First-principles data

At the DFT-r2SCAN level, triclinic WO3 (P-1) shows a density of 7.19 g/cm³, an energy above competing phases of -49 meV/atom and a cohesive energy of 6.44 eV/atom. Measurements on it find a density of 7.16 g/cm³ (triclinic) and a cohesive energy of 6.3084 eV per atom (triclinic, 0 K).

According to DFT-r2SCAN, the sodium aluminum oxide NaAlO$_2$ (Pna2$_1$, no. 33) has a density of 2.78 g/cm³, an energy above competing phases of -107 meV/atom and a cohesive energy of 5.41 eV/atom. When it is measured, the density is 2.69 g/cm³.

At the r2SCAN+U level, GdZn$_7$Ni$_{12}$O$_{31}$F (Cm, no. 8) shows a density of 5.89 g/cm³ and an energy above competing phases of 115 meV/atom.

At the DFT-r2SCAN level, Cu3Al4SbSe6 (R3) shows a density of 4.69 g/cm³, an energy above competing phases of 43 meV/atom and a cohesive energy of 3.80 eV/atom.